DFT results

| formula | symmetry | system | method | remark | result |
|---|---|---|---|---|---|
| GaAs | No. 216 | vacant As site at the Ga-core 90° Shockley partial dislocation, Burgers vector 1/6⟨112⟩, line along ⟨110⟩, glide plane (111), core structure: glide set, with the double-period reconstruction, one defect per 16.0 Å of line | HSE06 on r2SCAN geometries | not checked against measurements; includes the potential of a charged line, which depends on the cell | transition level above the bulk valence band (+1/-1, at the core) 1.00 eV |
| adlayer of CO on the Si termination of TaSi2(10-12) | - | 1.53 nm² surface supercell | RPBE//rev-vdW-DF2 | not checked against measurements | mean adsorption energy per adsorbate (negative if bound) (0.7 per nm²) -1.03 eV; mean adsorption energy per adsorbate (negative if bound) (2.0 per nm²) -0.97 eV; mean adsorption energy per adsorbate (negative if bound) (3.9 per nm²) -0.93 eV; mean adsorption energy per adsorbate (negative if bound) (5.9 per nm²) -0.70 eV; mean adsorption energy per adsorbate (negative if bound) (9.8 per nm²) -0.40 eV; mean adsorption energy per adsorbate (negative if bound) (13.1 per nm²) -0.16 eV |
| SrTiO3 (perovskite, 8 f.u. cell, 1 La in place of Sr, 1 Sc in place of Ti) | - | one quasi-random cell, stress-free, space group R3, pseudocubic axes a ≤ b ≤ c | r2SCAN+rVV10 | not checked against measurements; omits the quantum motion that keeps real SrTiO3 non-polar; includes local shifts around the defects | mean polar displacement of Ti along a 0.051 Å; mean polar displacement of Ti along b 0.051 Å; mean polar displacement of Ti along c 0.051 Å |
| beta-Ga2O3 | No. 12 | Mn substitutional on Ga (MnGa), charge 0, spin 2, on the Ga site with 6 O at a mean 2.00 Å, about C1 symmetry, nucleus: O with 3 Ga at 1.84 to 2.03 Å and 1 Mn at 2.21 Å, 2.21 Å from the atom with the most spin | HSE06 | the sign means little, as η is near 1 | quadrupole coupling eQVzz/h of ¹⁷O 3.05 MHz; field-gradient asymmetry η 0.99 |